Si adsorbate on a ferromagnetic Ni(111) slab, 2.1 Si/nm², most stable site / RPBE on rescaled rev-vdW-DF2 geometries (remark: the same calculation in rev-vdW-DF2 missed its lab check on pure metals) / adsorption energy (Si taken from solid Si, negative if exothermic) -0.45 eV
atomic N on the Mo(100) surface, 1.3 N atoms/nm², most stable site / BEEF-vdW on rescaled rev-vdW-DF2 geometries (remark: the same calculation in rev-vdW-DF2 missed its lab check on pure metals; run without spin, though it may be magnetic) / adsorption energy (N taken from gaseous NH3 minus 3/2 H2, negative if exothermic) -1.34 eV
Cl/Mo3Si(110) (Si-terminated surface), 1.5 Cl/nm², most stable site / rev-vdW-DF2 (remark: this method missed its lab check on pure metals) / adsorption energy (Cl taken from gaseous HCl minus ½ H2, negative if exothermic) -1.04 eV
clean GaAs(111)A-2×2, reaction As4(g) → As4* (adsorption of a growth species), 1.66 nm² cell / r2SCAN+rVV10 (remark: not checked against measurements) / adsorption energy (negative if bound) -0.63 eV
boron atom adsorbed on the Al/Rh termination of RhAl(110), 1.3 B/nm², most stable site / RPBE on rescaled rev-vdW-DF2 geometries (remark: the same calculation in rev-vdW-DF2 missed its lab check on pure metals) / adsorption energy (B taken from gaseous BH3 minus 3/2 H2, negative if exothermic) -0.15 eV